Calculated properties

Crystal & Space group & Method & Remark & Highest zone-center phonon frequency [cm-1] \\
\hline
trigonal Ag2FeInO4 & P-3m1 & r2SCAN+U & without LO-TO splitting & 657 \\
monoclinic CuP3O9 & Cc & r²SCAN & has imaginary modes; without LO-TO splitting & 1275 \\
triclinic strontium disulfate & P-1 & r²SCAN & without LO-TO splitting & 1342 \\
hexagonal Ba3ZrIr2O9 & P63/mmc & r²SCAN & without LO-TO splitting & 787 \\
Ti6CO2 & P-31m & r²SCAN & without LO-TO splitting & 635 \\
orthorhombic CaMgPt & Pnma & r²SCAN & without LO-TO splitting & 268 \\
NaGaSiO4 & P63 & r²SCAN & without LO-TO splitting & 1030 \\
orthorhombic LaIrO3 & Pnma & r²SCAN & without LO-TO splitting & 627 \\
cubic Sr2FeTaO6 & Fm-3m & r2SCAN+U & has imaginary modes; without LO-TO splitting & 865 \\
monoclinic chromium antimony triselenide & P21/m & r2SCAN+rVV10 & without LO-TO splitting & 264 \\
rhombohedral cadmium iodide & R-3m & r2SCAN+rVV10 & without LO-TO splitting & 150 \\
orthorhombic CsCuUSe3 & Cmcm & r2SCAN+rVV10 & without LO-TO splitting & 204 \\
monoclinic lithium indium tungstate & C2/c & r²SCAN & without LO-TO splitting & 920 \\
monoclinic Ca4Te2SeS & P2/m & r2SCAN+rVV10 & without LO-TO splitting & 252 \\
LaMn3Cr4O12 & Im-3 & r2SCAN+U & without LO-TO splitting & 659 \\
orthorhombic Ga(NH3)F3 & Aem2 & r2SCAN+rVV10 & has imaginary modes; without LO-TO splitting & 3458 \\